Compound & Case & Functional & Remark & Result \\
\hline
pristine (100) surface of TiN & reaction [C2H5O]* + MoF6 → F* + [C2H5O]MoF5 at a full inhibitor layer of ethanol (bound by EtOH → C2H5O* + ½ H2; 6.7 per nm²), 1.78 nm² of surface per supercell & r2SCAN+rVV10 & not checked against measurements; from a constrained structure, not a true saddle; the top may be a constrained point on the way into the layer & transition-state energy relative to the separated reactants -0.50 eV \\
bare Cu(100) & tricarbonyl(trimethylenemethane)ruthenium adsorbed on a full inhibitor layer of butanethiol (bound by BuSH → C4H9S* + ½ H2; 5.9 per nm²), less one molecule per cell,, 1.01 nm² cell, gas at 10 Pa & transition-state theory on optB88-vdW//r2SCAN+rVV10 & not checked against measurements; the reference layer relaxed to a lower form; with estimated vibrations & base-10 logarithm of the equilibrium fractional coverage of the intact adsorbate at 250 °C, without reactions -9.3 \\
OH/H-terminated Si$_{0.5}$Ge$_{0.5}$(100) (Si-OH and Ge-H on every dimer, alternating from side to side along the row) & reaction Ge-H* + MoCl5 → Ge-MoCl4* + HCl, 1.22 nm² periodic slab, gas held at 10 Pa & transition-state theory on HSE06-D3(BJ)//r2SCAN+rVV10 & r2SCAN+rVV10 missed its lab check on sticking probabilities; a higher saddle may lie on the way; an unconfirmed saddle; its electronic state is in doubt; one random arrangement of the alloy; with estimated vibrations & log10 of the rate constant from the adsorbed state in s⁻¹ at 250 °C 6.0 \\
monoclinic ZrO$_{2}$($\bar{1}$11), hydroxylated (4.5 bridging OH per nm²) & reaction Ru(acac)2(CO)2 → Ru(acac)2(CO)* + CO (Ru(acac)2(CO)2 = bis(acetylacetonato)dicarbonylruthenium), 1.33 nm² of surface per supercell & r2SCAN+rVV10 & - & QTAIM charge of the reacting O atom at the transition state -1.26 e; QTAIM charge of the reacting Ru atom at the transition state 1.42 e; QTAIM charge of the reacting C atom at the transition state 1.19 e \\
amorphous HfO$_{2}$ surface bearing 6.7 OH groups per nm² & reaction HfCl4 → HfCl3* + Cl* at a full inhibitor layer of benzoic acid (bound by PhCOOH + OH* → C7H5O2* + H2O; 5.0 per nm²), 1.19 nm² periodic slab, gas held at 10 Pa & transition-state theory on ωB97M-V//r2SCAN+rVV10 & not checked against measurements; a higher saddle may lie on the way; one patch of a glass that a learned potential made; with estimated vibrations & Arrhenius activation energy E$_{a}$ with the adsorbed state as initial state, T = 250 °C 2.15 eV; log10 of the rate constant from the adsorbed state in s⁻¹ at 250 °C -9.7; log10(k_−1/s⁻¹) for the reverse step at 250 °C 9.9; lg(r$_{f}$ / s⁻¹) per site, reverse reaction excluded, T = 250 °C -18.4 \\
GaN(0001) with θ(OH) = 0.75 and θ(H$_{2}$O) = 0.25 per top-layer Ga atom & reaction MoF6 → MoF5* + F*, 1.05 nm² of surface per supercell & optB88-vdW//r2SCAN+rVV10 & not checked against measurements; other bonds change too; the polar slab has an unscreened field; the slab has a lower form & reaction energy before product desorption, relative to the separated reactants, with the surface annealed -1.76 eV \\
OH-terminated disordered RuO$_{2}$ layer on Ru(0001) at 3.8 OH/nm², modelling native ruthenium oxide & bis(ethylcyclopentadienyl)ruthenium adsorbed, 1.57 nm² of surface per supercell & r2SCAN+rVV10 & one patch of a glass that a learned potential made & shortest ruthenium–hydrogen distance, from the molecule to the surface 2.49 Å; q$_{Bader}$ of the adsorbed molecule 0.17 e \\
Ru(0001), with a full layer of H in fcc hollows & reaction Ru(dmbd)(CO)3 → Ru(dmbd)(CO)2* + CO* (Ru(dmbd)(CO)3 = tricarbonyl(2,3-dimethylbutadiene)ruthenium), 1.01 nm² cell & optB88-vdW//r2SCAN+rVV10 & r2SCAN+rVV10 missed its lab check on barriers; the saddle may be that of another motion & activation barrier from the adsorbed state 0.96 eV; transition-state energy relative to the separated reactants 0.23 eV \\
native oxide of molybdenum, modeled as amorphous MoO$_{3}$ with 4.1 OH per nm² & reaction O-H* + Ru(EtCp)2 → O-Ru(EtCp)* + EtCpH (Ru(EtCp)2 = bis(ethylcyclopentadienyl)ruthenium) at a full inhibitor layer of 3-hexyne (bound by hexyne + H* → C6H11*; 2.7 per nm²), less one molecule per cell,, 1.46 nm² periodic slab, gas held at 10 Pa & transition-state theory on HSE06-D3(BJ)//r2SCAN+rVV10 & not checked against measurements; an unconfirmed saddle; one patch of a glass that a learned potential made; with estimated vibrations & log10 of the rate constant from the adsorbed state in s⁻¹ at 250 °C -12.9 \\
amorphous SiO$_{2}$ surface bearing 4.1 OH groups per nm² & reaction [C8H17O3P]H* + Ru(EtCp)2 → [C8H17O3P]Ru(EtCp)* + EtCpH (Ru(EtCp)2 = bis(ethylcyclopentadienyl)ruthenium) at a full inhibitor layer of octylphosphonic acid (bound by OctPO3H2 + OH* → PC8H18O3* + H2O; 4.1 per nm²), 1.45 nm² periodic slab, gas held at 10 Pa & transition-state theory on ωB97M-V//r2SCAN+rVV10 & not checked against measurements; from a constrained structure, not a true saddle; one patch of a glass that a learned potential made; the slab has a lower form; with estimated vibrations & Arrhenius activation energy E$_{a}$ with the adsorbed state as initial state, T = 250 °C 5.80 eV; log10 of the rate constant from the adsorbed state in s⁻¹ at 250 °C -44.8; log10 of the probability of reaction per gas-surface collision at 250 °C -57.2 \\
silicon (100)-(2×1) surface in which every dimer carries one NH$_{2}$ group and one hydrogen atom (NH$_{2}$ always on the same side of the row) & reaction Si-H* + Ru(tmm)(CO)3 → Si-Ru(CO)3(tmm·H)* (Ru(tmm)(CO)3 = tricarbonyl(trimethylenemethane)ruthenium) at a full inhibitor layer of butanethiol (bound by BuSH + NH2* → C4H9S* + NH3; 3.4 per nm²), 1.18 nm² periodic slab, gas held at 10 Pa & transition-state theory on rev-vdW-DF2//r2SCAN+rVV10 & not checked against measurements; an unconfirmed saddle; with estimated vibrations & Arrhenius activation energy E$_{a}$ with the adsorbed state as initial state, T = 250 °C 1.65 eV; log10 of the rate constant from the adsorbed state in s⁻¹ at 250 °C -3.6; log10(k_−1/s⁻¹) for the reverse step at 250 °C 4.7; lg(r$_{f}$ / s⁻¹) per site, reverse reaction excluded, T = 250 °C -14.1 \\
Co native oxide surface model: wurtzite CoO(0001), 5.7 OH/nm², all bridging & reaction Ru(acac)2(CO)2 → Ru(acac)(CO)2* + acac* (Ru(acac)2(CO)2 = bis(acetylacetonato)dicarbonylruthenium), 1.40 nm² of surface per supercell & rev-vdW-DF2//r2SCAN+rVV10 & r2SCAN+rVV10 missed its lab check on barriers; a lower path may exist; a lower, reacted state exists; this method nearly closes the oxide's gap & activation barrier from the adsorbed state 1.29 eV \\